Computed values

VNi2Si3 in P-4m2 / PET-OMat-S (machine-learned potential) / E_form: -0.35 eV/atom